PBE run on CdSnPBi (space group R3m, rhombohedral) (remark: doubtful) finished: electronic DOS in a window of about ±0.2 eV centered on the Fermi energy = 0.050 states/eV per atom
PBEsol run on titanium monosilicide (space group Cmmm, orthorhombic), (100) facet, 3.6 Å film (remark: doubtful) finished: electronic DOS in a window of about ±0.2 eV centered on the Fermi energy = 1.016 states/eV per atom
r2SCAN run on TiAu4 (space group I4/m, tetragonal), (110) facet, 9.1 Å film finished: electronic DOS in a window of about ±0.2 eV centered on the Fermi energy = 0.671 states/eV per atom
LDA run on NiCu4 (space group C2/m, monoclinic) finished: electronic DOS in a window of about ±0.2 eV centered on the Fermi energy = 0.429 states/eV per atom
r2SCAN run on NiSi, (001) film, about 8 Å thick finished: electronic DOS in a window of about ±0.2 eV centered on the Fermi energy = 0.505 states/eV per atom
PBE+D3(BJ) run on CuZnAl4 (space group I422), (100) surface, 12.2 Å film finished: electronic DOS in a window of about ±0.2 eV centered on the Fermi energy = 0.393 states/eV per atom
PBE run on Ta2NbN3 (space group Ima2, orthorhombic), (010) facet, 4.5 Å film finished: electronic DOS in a window of about ±0.2 eV centered on the Fermi energy = 0.861 states/eV per atom
PBEsol run on TaNbN (space group P3m1) finished: electronic DOS in a window of about ±0.2 eV centered on the Fermi energy = 0.380 states/eV per atom, Fermi-surface average of vF = 6.367 10⁵ m/s, VRH shear modulus G = 131.4 GPa, isotropic Young's modulus in the Voigt–Reuss–Hill (VRH) scheme = 339.2 GPa, elastic stiffness constant C11 = 462.1 GPa, elastic stiffness constant C12 = 127.8 GPa
PBE run on L10 PtZn, (110) facet, 10.2 Å film (remark: doubtful) finished: electronic DOS in a window of about ±0.2 eV centered on the Fermi energy = 0.347 states/eV per atom
LDA run on Co2Si-type dinickel germanide, (001) facet, 14.5 Å film finished: electronic DOS in a window of about ±0.2 eV centered on the Fermi energy = 0.552 states/eV per atom
WC run on AuAl, (001) film, about 12 Å thick finished: electronic DOS in a window of about ±0.2 eV centered on the Fermi energy = 0.331 states/eV per atom
PW91 run on Sc2PtZn, (110) film, about 9 Å thick finished: electronic DOS in a window of about ±0.2 eV centered on the Fermi energy = 0.772 states/eV per atom
LDA run on β-Sn (space group I41/amd), (100) surface, 8.7 Å film finished: electronic DOS in a window of about ±0.2 eV centered on the Fermi energy = 0.574 states/eV per atom
PBE run on Re2AlB2 (space group Cmmm, orthorhombic), (110) facet, 8.8 Å film finished: electronic DOS in a window of about ±0.2 eV centered on the Fermi energy = 0.559 states/eV per atom
LDA run on Ti2SiGe3 (space group C2), (100) surface, 8.7 Å film finished: electronic DOS in a window of about ±0.2 eV centered on the Fermi energy = 0.493 states/eV per atom
PBE run on WMo (space group Imma), (001) surface, 4.5 Å film (remark: doubtful) finished: electronic DOS in a window of about ±0.2 eV centered on the Fermi energy = 0.868 states/eV per atom